Simulation summary

Y2HfP3 (P-3m1), Ti replacing Y (TiY), site fraction 1/8 by DFT (PBEsol) => density of states within about 0.4 eV of the Fermi level 0.322 states/eV per atom
Ta3WCo8 (P3m1), neutral Ta vacancy defect (VTa) (next to 12 Co, 3 Ta and 1 W), 36-atom host supercell by DFT (PBEsol) => density of states within about 0.4 eV of the Fermi level 1.385 states/eV per atom, spin polarisation near the Fermi level -7.48 %, net spin moment of the cell 9.33 μB, largest spin moment on one atom 0.598 μB
HfRuSi (Pnma) by WC => density of states within about 0.4 eV of the Fermi level 0.453 states/eV per atom
InGaAlSb3 (Amm2), Zn replacing Al (ZnAl), site fraction 1/4 by DFT (PBEsol) => density of states within about 0.4 eV of the Fermi level 0.355 states/eV per atom
Sr2Zn4InAl3 (P-4m2), neutral Al vacancy (4-fold site), 30-atom cell by BEEF-vdW => density of states within about 0.4 eV of the Fermi level 0.435 states/eV per atom
Hf2MoGa5 (I4/mmm) by r2SCAN+SOC => density of states within about 0.4 eV of the Fermi level 0.457 states/eV per atom
niobium digermanide (P3_212), Mg replacing Ge (MgGe), site fraction 1/18 by r2SCAN+SOC => density of states within about 0.4 eV of the Fermi level 0.324 states/eV per atom
TiAgAl2 (I-4m2), neutral Al-on-Ag antisite (AlAg), 36-atom host supercell by r2SCAN+SOC => density of states within about 0.4 eV of the Fermi level 0.722 states/eV per atom
La4SbTe7 (P-4m2) by rev-vdW-DF2 (remark: doubtful) => density of states within about 0.4 eV of the Fermi level 0.212 states/eV per atom
Pt3Al (P4/mbm), Zr replacing Al (ZrAl), site fraction 1/8 by DFT (r2SCAN) => density of states within about 0.4 eV of the Fermi level 0.538 states/eV per atom
AgAuCuGa2 (Fmm2) by DFT (LDA) => density of states within about 0.4 eV of the Fermi level 0.292 states/eV per atom
Ca2Ag3AlSn4 (C222), Zn replacing Sn (ZnSn) (site 3 of 3), site fraction 1/12 by DFT (r2SCAN) => density of states within about 0.4 eV of the Fermi level 0.252 states/eV per atom
WVS4 (Pmma) by rev-vdW-DF2 => density of states within about 0.4 eV of the Fermi level 0.516 states/eV per atom
Fe2P-type Pt2Ge (P-62m) by LDA (VWN) => density of states within about 0.4 eV of the Fermi level 0.244 states/eV per atom
Fe2Pt3Ni3 (F222), neutral Ni-on-Pt antisite (next to 4 Fe, 4 Ni and 4 Pt), 32-atom cell by WC => density of states within about 0.4 eV of the Fermi level 0.900 states/eV per atom, spin polarisation near the Fermi level -56.01 %, net spin moment of the cell 38.4 μB, largest spin moment on one atom 3.082 μB
InAl2N2As (Cm), S replacing N (SN) (site 1 of 4), site fraction 1/12 by hybrid DFT (HSE06) => density of states within about 0.4 eV of the Fermi level 0.066 states/eV per atom